Calculated properties

Q: What does HSE06 on r2SCAN geometries give for a Zn atom (bonded to 4 O and 1 H; to 4 O without the defect; 2.14 Å from the defect) at interstitial H (charge -1; as H on metal; nearest metals Ga at 1.7 Å, Zn at 1.8 Å, Zn at 2.1 Å, Zn at 3.3 Å and Ga at 3.7 Å) in amorphous InGaZnO4 with a low mass density of 5.53 g cm⁻³ (remark: such values missed their lab check; a learned potential made the glass; usually not the lowest form at this charge; includes a lasting rearrangement of the glass)?
A: The electric quadrupole interaction constant C_Q(⁶⁷Zn) is 15.7 MHz.